Mg1 O2 Zn1 (No. 115), +0.8% biaxial strain in the (100) plane
functional: PET-OMat-S+D3(BJ) (machine-learned potential)
atomic volume: 12.1 A^3/atom